We ran r2SCAN on orthorhombic Mg4Pd4Y3 (space group Immm) and found that its reflectance (450 nm) is 53 %, its reflectance (550 nm) is 64 %, its reflectance (633 nm) is 70 % and its reflectance (650 nm) is 71 %. We ran r2SCAN on Tm6WO12 (space group R-3) and found that its electron mass (in the ab plane) is 11 m_e and its electron mass (along c) is 4.0 m_e.